HfTaVN3 (No. 156) by PET-OMAD-S (machine-learned potential) => shear modulus (Hill average) 115.5 GPa, Young's modulus (Hill average) 302.7 GPa, elastic constant C11 391.8 GPa, elastic constant C12 187.2 GPa, elastic constant C13 211.3 GPa, elastic constant C33 389.3 GPa
cubic NaTaO3 by DFT (LDA) => shear modulus (Hill average) 122.3 GPa, Young's modulus (Hill average) 309.9 GPa, elastic constant C11 511.0 GPa, elastic constant C12 77.75 GPa, elastic constant C44 81.72 GPa